Calculations on a randomly mixed alloy of LaRh0.233Pt0.767 (Cmcm) with r²SCAN yield a ΔH_mix of -4.4 meV/atom, a regular-solution interaction parameter of -0.049 eV per shared site, a crystal density of 10.42 g/cm3 and a deviation from Vegard's law, (V − V_Vegard)/V_Vegard of 0.0 %.
Calculations on a randomly mixed alloy of Nb3.667V1.333Se4 (I4/m) with r²SCAN yield a ΔH_mix of 37.3 meV/atom, a regular-solution interaction parameter of 0.343 eV per shared site, a net spin magnetization of 0.00 μB per atom, a crystal density of 7.13 g/cm3 and a deviation from Vegard's law, (V − V_Vegard)/V_Vegard of -0.5 %.
Calculations on a randomly mixed alloy of BaZr0.905Ti0.095O3 (Pm-3m) with r²SCAN yield a ΔH_mix of 2.2 meV/atom, a regular-solution interaction parameter of 0.127 eV per shared site, a crystal density of 6.17 g/cm3 and a deviation from Vegard's law, (V − V_Vegard)/V_Vegard of 0.0 %.
Calculations on a randomly mixed alloy of (Ni0.75Rh0.25)2Si (Pnma) with r²SCAN yield a ΔH_mix of -5.4 meV/atom, a regular-solution interaction parameter of -0.043 eV per shared site, a crystal density of 8.13 g/cm3 and a deviation from Vegard's law, (V − V_Vegard)/V_Vegard of 1.5 %.
Calculations on a randomly mixed alloy of InGaO3 (R-3c) with r²SCAN yield a ΔH_mix of 45.4 meV/atom, a regular-solution interaction parameter of 0.454 eV per shared site, a crystal density of 6.91 g/cm3 and a deviation from Vegard's law, (V − V_Vegard)/V_Vegard of 0.4 %.
With r²SCAN, we obtain for a randomly mixed alloy of CuIn0.233Sc0.767O2 (R-3m) a ΔH_mix of 10.8 meV/atom, a regular-solution interaction parameter of 0.242 eV per shared site, a crystal density of 5.03 g/cm3 and a deviation from Vegard's law, (V − V_Vegard)/V_Vegard of 0.2 %.
With r²SCAN, we obtain for a randomly mixed alloy of Sr0.5Y0.5PtSn (Pnma) a ΔH_mix of 18.0 meV/atom, a regular-solution interaction parameter of 0.216 eV per shared site, a crystal density of 9.64 g/cm3 and a deviation from Vegard's law, (V − V_Vegard)/V_Vegard of 0.0 %.
Calculations on a randomly mixed alloy of (Ni0.75Rh0.25)2Ge (Pnma) with r²SCAN yield a ΔH_mix of -5.6 meV/atom, a regular-solution interaction parameter of -0.044 eV per shared site, a crystal density of 9.57 g/cm3 and a deviation from Vegard's law, (V − V_Vegard)/V_Vegard of 1.2 %.
Calculations on a randomly mixed alloy of MgW0.25Mo0.75O4 (P2/c) with r²SCAN yield a ΔH_mix of -0.1 meV/atom, a regular-solution interaction parameter of -0.003 eV per shared site, a crystal density of 5.24 g/cm3 and a deviation from Vegard's law, (V − V_Vegard)/V_Vegard of 0.0 %.
With r2SCAN+rVV10, we obtain for a randomly mixed alloy of CdSn0.25Si0.75As2 (I-42d) a ΔH_mix of 8.5 meV/atom, a regular-solution interaction parameter of 0.181 eV per shared site, a crystal density of 5.26 g/cm3 and a deviation from Vegard's law, (V − V_Vegard)/V_Vegard of 0.0 %.
With r²SCAN, we obtain for a randomly mixed alloy of Nb0.733Zr0.267C (Fm-3m) a ΔH_mix of -5.6 meV/atom, a regular-solution interaction parameter of -0.058 eV per shared site, a crystal density of 7.42 g/cm3 and a deviation from Vegard's law, (V − V_Vegard)/V_Vegard of -0.3 %.
Calculations on a randomly mixed alloy of (Cr0.25Nb0.75)2GaC (P63/mmc) with r²SCAN yield a ΔH_mix of 38.7 meV/atom, a regular-solution interaction parameter of 0.413 eV per shared site, a crystal density of 7.39 g/cm3 and a deviation from Vegard's law, (V − V_Vegard)/V_Vegard of 0.8 %.
With r²SCAN, we obtain for a randomly mixed alloy of Al0.25Mn0.75B2 (P6/mmm) a ΔH_mix of 31.0 meV/atom, a regular-solution interaction parameter of 0.496 eV per shared site, a crystal density of 4.74 g/cm3 and a deviation from Vegard's law, (V − V_Vegard)/V_Vegard of 1.3 %.
With r2SCAN+rVV10, we obtain for a randomly mixed alloy of ZrTeS (P-3m1) a ΔH_mix of 20.8 meV/atom, a regular-solution interaction parameter of 0.125 eV per shared site, a crystal density of 4.98 g/cm3 and a deviation from Vegard's law, (V − V_Vegard)/V_Vegard of 4.6 %.
With r²SCAN, we obtain for a randomly mixed alloy of GdAl0.375Ga0.625O3 (Pnma) a ΔH_mix of 5.9 meV/atom, a regular-solution interaction parameter of 0.126 eV per shared site, a net spin magnetization of 0.00 μB per atom, a crystal density of 7.88 g/cm3 and a deviation from Vegard's law, (V − V_Vegard)/V_Vegard of 0.2 %.
Calculations on a random alloy of Pd2Ge0.238As0.762 (P-62m) with r²SCAN yield a ΔH_mix of -5.2 meV/atom, a regular-solution interaction parameter of -0.086 eV per shared site, a crystal density of 10.28 g/cm3 and a deviation from Vegard's law, (V − V_Vegard)/V_Vegard of -0.2 %.
With r²SCAN, we obtain for a randomly mixed alloy of Pt0.25Ni0.75Ge (Pnma) a ΔH_mix of 6.6 meV/atom, a regular-solution interaction parameter of 0.070 eV per shared site, a crystal density of 9.72 g/cm3 and a deviation from Vegard's law, (V − V_Vegard)/V_Vegard of 0.7 %.
With r²SCAN, we obtain for a randomly mixed alloy of Ir0.5Rh0.5Si (Pnma) a ΔH_mix of -8.3 meV/atom, a regular-solution interaction parameter of -0.066 eV per shared site, a crystal density of 10.51 g/cm3 and a deviation from Vegard's law, (V − V_Vegard)/V_Vegard of -0.1 %.
Calculations on a random alloy of Al0.75Ir0.25F3 (R-3c) with r²SCAN yield a ΔH_mix of 27.1 meV/atom, a regular-solution interaction parameter of 0.578 eV per shared site, a crystal density of 4.75 g/cm3 and a deviation from Vegard's law, (V − V_Vegard)/V_Vegard of -1.1 %.
With r²SCAN, we obtain for a randomly mixed alloy of Mo3Ge0.75Ga0.25 (Pm-3n) a ΔH_mix of -3.9 meV/atom, a regular-solution interaction parameter of -0.083 eV per shared site, a crystal density of 9.94 g/cm3 and a deviation from Vegard's law, (V − V_Vegard)/V_Vegard of 0.0 %.
With r²SCAN, we obtain for a randomly mixed alloy of HfSiGe (Cmcm) a ΔH_mix of 12.8 meV/atom, a regular-solution interaction parameter of 0.077 eV per shared site, a crystal density of 9.09 g/cm3 and a deviation from Vegard's law, (V − V_Vegard)/V_Vegard of 0.1 %.
With r²SCAN, we obtain for a randomly mixed alloy of BaSrO (Ba content 49.2%) (Fm-3m) a ΔH_mix of 25.8 meV/atom, a regular-solution interaction parameter of 0.207 eV per shared site, a crystal density of 5.54 g/cm3 and a deviation from Vegard's law, (V − V_Vegard)/V_Vegard of 0.3 %.
Calculations on a randomly mixed alloy of Ge0.875Pb0.125Se (Pnma) with r2SCAN+rVV10 yield a ΔH_mix of 8.8 meV/atom, a regular-solution interaction parameter of 0.161 eV per shared site, a crystal density of 5.72 g/cm3 and a deviation from Vegard's law, (V − V_Vegard)/V_Vegard of 0.6 %.
Calculations on a randomly mixed alloy of Fe0.25Al0.75BO3 (R-3c) with r2SCAN+U yield a ΔH_mix of 7.9 meV/atom, a regular-solution interaction parameter of 0.212 eV per shared site, a net spin magnetization of 0.00 μB per atom, a crystal density of 3.77 g/cm3 and a deviation from Vegard's law, (V − V_Vegard)/V_Vegard of 0.2 %.
Calculations on a randomly mixed alloy of La2Sb0.75Bi0.25 (I4/mmm) with r2SCAN+rVV10 yield a ΔH_mix of -0.6 meV/atom, a regular-solution interaction parameter of -0.010 eV per shared site, a net spin magnetization of 0.23 μB per atom, a crystal density of 7.09 g/cm3 and a deviation from Vegard's law, (V − V_Vegard)/V_Vegard of 0.2 %.
Calculations on a randomly mixed alloy of MgZnSe (Mg content 89.6%) (P63mc) with r2SCAN+rVV10 yield a ΔH_mix of 5.0 meV/atom, a regular-solution interaction parameter of 0.108 eV per shared site, a crystal density of 3.48 g/cm3 and a deviation from Vegard's law, (V − V_Vegard)/V_Vegard of 0.0 %.
Calculations on a randomly mixed alloy of CuAl0.643B0.357Se2 (I-42d) with r²SCAN yield a ΔH_mix of 23.8 meV/atom, a regular-solution interaction parameter of 0.415 eV per shared site, a crystal density of 5.08 g/cm3 and a deviation from Vegard's law, (V − V_Vegard)/V_Vegard of 0.0 %.
With r²SCAN, we obtain for a randomly mixed alloy of Zr0.743Ce0.257O2 (Fm-3m) a ΔH_mix of 17.9 meV/atom, a regular-solution interaction parameter of 0.281 eV per shared site, a crystal density of 6.34 g/cm3 and a deviation from Vegard's law, (V − V_Vegard)/V_Vegard of 2.4 %.
With r2SCAN+rVV10, we obtain for a randomly mixed alloy of Cd0.875Zn0.125GeAs2 (I-42d) a ΔH_mix of 4.0 meV/atom, a regular-solution interaction parameter of 0.146 eV per shared site, a crystal density of 5.55 g/cm3 and a deviation from Vegard's law, (V − V_Vegard)/V_Vegard of 0.0 %.
With r²SCAN, we obtain for a random alloy of RuSi0.5Sc0.5 (Pm-3m) a ΔH_mix of -98.6 meV/atom, a regular-solution interaction parameter of -0.789 eV per shared site, a crystal density of 8.05 g/cm3 and a deviation from Vegard's law, (V − V_Vegard)/V_Vegard of -0.3 %.
With r2SCAN+rVV10, we obtain for a random alloy of Se0.938Fe0.062O2 (P42/mbc) (remark: The cell didn't keep the structure that is given, since its atoms moved up to 1.2 Å from their sites and it was strained by 5%, so its values are those of a distorted form) a ΔH_mix of 31.1 meV/atom, a regular-solution interaction parameter of 1.591 eV per shared site, a net spin magnetization of 0.08 μB per atom, a crystal density of 4.21 g/cm3 and a deviation from Vegard's law, (V − V_Vegard)/V_Vegard of 1.6 %.
With r²SCAN, we obtain for a randomly mixed alloy of Al3.75Ir0.25C3 (R-3m) a ΔH_mix of 62.9 meV/atom, a regular-solution interaction parameter of 1.878 eV per shared site, a net spin magnetization of 0.00 μB per atom, a crystal density of 3.79 g/cm3 and a deviation from Vegard's law, (V − V_Vegard)/V_Vegard of 0.6 %.